Calculated properties

Q: What does r²SCAN+U shifted to the HSE06 gap give for SnMoP2O8 (C2/m)?
A: The n_b(589 nm) is 1.97, the refractive index at 589 nm at 25° to the c axis is 2.04 and the index of refraction at 589 nm along a principal axis tilted 27° from a is 2.16.

Task: estimate the r²SCAN shifted to the HSE06 gap result for LaWN3 (lanthanum tungsten nitride) (C2/c).
Answer: index of refraction at 589 nm along a principal axis tilted 27° from a 2.60, n_b(589 nm) 2.66 and refractive index at 589 nm at 45° to the c axis 2.84